1. splitting of CHCHC(CHC)CHC* into co-products CCHCCHC* and C2H2* on the (111) face of nickel: r2SCAN+rVV10//rev-vdW-DF2 (remark: not checked against measurements) ΔE_r (each adsorbed species calculated separately) 0.04 eV
2. C [Fd-3m], Ga on C's site: r²SCAN N_unpaired (q = 0) 1, N_unpaired (q = -1) 0.0, Ga local moment for q = 0 (PAW sphere) 0.14 Bohr magnetons